With DFT-LDA, we obtain for TaGeAs [I4mm] an elastic Debye temperature of 409.9 K.

Calculations on tetragonal TiNbZn<sub>2</sub> [P4/mmm] with HSE12 yield an elastic Debye temperature of 423.5 K.

With DFT (PBEsol), we obtain for tetragonal Sc<sub>2</sub>NiTl [P4/mmm] an elastic Debye temperature of 293.8 K.

Calculations on monoclinic InSbTe<sub>4</sub> [C2/m] with DFT (PBEsol) yield an elastic Debye temperature of 125.9 K.

With DFT (PBEsol), we obtain for orthorhombic LuScIn<sub>2</sub>N<sub>4</sub> [Cmmm] an elastic Debye temperature of 533.8 K.

Calculations on trigonal Sr<sub>2</sub>SnSe<sub>3</sub> [P-3m1] with DFT (PBEsol) yield an elastic Debye temperature of 253.1 K.

With DFT (PBEsol), we obtain for rhombohedral Mg<sub>2</sub>Zn<sub>3</sub>O<sub>5</sub> [R3m] an elastic Debye temperature of 446.1 K.

Calculations on tetragonal CsRbGeCl<sub>4</sub> [I4mm] with DFT (PBEsol) yield an elastic Debye temperature of 176.4 K.

With vdW-DF3-opt1, we obtain for tetragonal K<sub>2</sub>InH<sub>5</sub> [P4/mmm] an elastic Debye temperature of 275.1 K.

With DFT (PBEsol), we obtain for orthorhombic Al<sub>3</sub>NP<sub>2</sub> [C222] an elastic Debye temperature of 606.4 K.

Calculations on orthorhombic GaAl<sub>3</sub>N<sub>3</sub>P [Amm2] with vdW-DF2 yield an elastic Debye temperature of 693.4 K.

With DFT (PBEsol), we obtain for tetragonal Al<sub>4</sub>NPAs<sub>2</sub> [I-4] an elastic Debye temperature of 481.6 K.

Calculations on tetragonal WMoPt<sub>2</sub> [P4/mmm] with DFT (PBEsol) yield an elastic Debye temperature of 396.4 K.

Calculations on orthorhombic Sc<sub>3</sub>Bi<sub>2</sub>S [Immm] with DFT (PBEsol) yield an elastic Debye temperature of 273.6 K.

Calculations on tetragonal Rh<sub>2</sub>PdAl [P4/mmm] with HSE06 hybrid DFT yield an elastic Debye temperature of 394.2 K.

Calculations on orthorhombic Cs<sub>2</sub>PdBr<sub>3</sub>Cl [Amm2] with LC-ωPBE yield an elastic Debye temperature of 116.6 K.

With SevenNet-0 (machine-learned potential), we obtain for orthorhombic Hf<sub>2</sub>Ti<sub>3</sub>VIn<sub>2</sub>C<sub>2</sub> [Fmmm] an elastic Debye temperature of 322.7 K.

With DFT (PBEsol), we obtain for orthorhombic Sn<sub>2</sub>PbSiO<sub>8</sub> [Cmmm] an elastic Debye temperature of 519.8 K.

Calculations on orthorhombic HgCdZn<sub>2</sub>Se<sub>4</sub> [Pmm2] with DFT (PBEsol) yield an elastic Debye temperature of 204.8 K.

Calculations on rhombohedral NaAlSe<sub>2</sub> [R-3m] with DFT (PBEsol) yield an elastic Debye temperature of 340.2 K.

Calculations on InGa6As7 [I-4m2] with DFT (PBEsol) yield an elastic Debye temperature of 314.8 K.

Calculations on monoclinic KAgZn<sub>3</sub>SO<sub>3</sub> [Cm] with SevenNet-0 (machine-learned potential) yield an elastic Debye temperature of 269.3 K.

With DFT (PBEsol), we obtain for MnCo4Tl2In [Pmmm] an elastic Debye temperature of 296.2 K.

With DFT (PBEsol), we obtain for V2PdSi2 [Immm] an elastic Debye temperature of 479.3 K.